Simulation summary

## AsGaInN [R3m]
PBEsol results
remark: doubtful
mean carrier speed at the Fermi energy: 4.571 10⁵ m/s

## AgCuAl2 [R3m]
PBE results
remark: doubtful
mean carrier speed at the Fermi energy: 8.106 10⁵ m/s

## AuGaTe2 [P3m1]
optB88-vdW results
remark: doubtful
mean carrier speed at the Fermi energy: 3.511 10⁵ m/s

## Ag3Pt [Pm-3m]
PBEsol results
mean carrier speed at the Fermi energy: 8.203 10⁵ m/s

## BiIn [P4/nmm]
RPBE results
mean carrier speed at the Fermi energy: 6.312 10⁵ m/s

## Cu3Ni [Pmmm]
PBE results
mean carrier speed at the Fermi energy: 4.935 10⁵ m/s

## InGaPSb [P3m1]
PBEsol results
remark: doubtful
mean carrier speed at the Fermi energy: 3.644 10⁵ m/s

## rock-salt LaSb [Fm-3m]
PBE results
mean carrier speed at the Fermi energy: 6.004 10⁵ m/s

## hcp Cd
PBEsol+D3(BJ) results
mean carrier speed at the Fermi energy: 12.53 10⁵ m/s

## hcp Ir [P63/mmc]
PBEsol results
remark: doubtful
mean carrier speed at the Fermi energy: 5.381 10⁵ m/s

## Au2Ba [P6/mmm]
PBE results
mean carrier speed at the Fermi energy: 6.891 10⁵ m/s

## hcp Co [P63/mmc]
PBE results
remark: doubtful
mean carrier speed at the Fermi energy: 3.325 10⁵ m/s

## AuBiCuSn [P3m1]
PBE results
remark: doubtful
mean carrier speed at the Fermi energy: 7.753 10⁵ m/s

## Cu2Ni [I4/mmm]
PW91 results
mean carrier speed at the Fermi energy: 4.398 10⁵ m/s

## NiAs-type PV
PBE results
remark: doubtful
mean carrier speed at the Fermi energy: 2.473 10⁵ m/s

## Ru3Sb [Pm-3m]
RPBE results
remark: doubtful
mean carrier speed at the Fermi energy: 2.373 10⁵ m/s

## TiS [P-6m2]
LDA results
mean carrier speed at the Fermi energy: 2.272 10⁵ m/s

## CdCoTe2 [R3m]
PBEsol results
remark: not the ground state; doubtful
mean carrier speed at the Fermi energy: 2.829 10⁵ m/s
near-EF spin polarization: -34.91 %

## BaHfO2 [R3m]
PBEsol results
mean carrier speed at the Fermi energy: 1.978 10⁵ m/s

## Ce2NAs [R-3m]
r²SCAN results
mean carrier speed at the Fermi energy: 0.977 10⁵ m/s

## CoGeNiSi [P4mm]
LDA results
mean carrier speed at the Fermi energy: 3.526 10⁵ m/s
stiffness matrix element C11: 213.9 GPa
stiffness matrix element C12: 217.0 GPa
stiffness matrix element C13: 138.2 GPa
stiffness matrix element C33: 401.1 GPa
stiffness matrix element C44: 115.4 GPa

## B2 AgLi
LDA (VWN) results
remark: doubtful
mean carrier speed at the Fermi energy: 8.634 10⁵ m/s